Calculated properties

r²SCAN predicts that KNb(PO4)2 (C2/c, monoclinic) has a V_zz at the K nucleus of 3.15 ×10²¹ V/m², a η of the EFG at K of 0.75, a size of the K NMR quadrupolar coupling C_Q of 4.60 MHz, a highest-frequency K NQR line of 2.51 MHz, a V_zz at the Nb nucleus of 4.27 ×10²¹ V/m² and a η of the EFG at Nb of 0.63.

r2SCAN+rVV10 gives LaPTe (Pnma, orthorhombic) an average Bader volume of La of 22.1 Å^3, an average Bader volume of P of 24.9 Å^3 and an average Bader volume of Te of 37.1 Å^3.

r²SCAN predicts that TiNb4Al (P2_1/m, monoclinic) has a ΔH_f of -0.10 eV/atom.

r2SCAN+rVV10 gives Rb2DyBiSe4 (P2/m, monoclinic) a V/N of 30.8 Å³/atom.